{"compound": "GaAl2As3", "space_group": "P3m1", "system": "+2% biaxial strain in the (10-10) plane", "method": "PET-MAD-S 1.6 (machine-learned potential)", "average lattice thermal conductivity at 300 K [W/(m·K)]": 39.03, "lattice thermal conductivity perpendicular to the c axis at 300 K [W/(m·K)]": 43.15, "κ_ph ∥ c at 300 K [W/(m·K)]": 30.78, "direction-averaged lattice contribution to the thermal conductivity at 300 K with every element isotopically pure [W/(m·K)]": 39.56}
{"compound": "α-Sn", "space_group": "Fd-3m", "experiment": "Sn (I41/amd): thermal conductivity 62.3 W/(m K) (273 K)", "method": "r2SCAN", "average lattice thermal conductivity at 300 K [W/(m·K)]": 23.41, "direction-averaged lattice contribution to the thermal conductivity at 300 K with every element isotopically pure [W/(m·K)]": 24.81}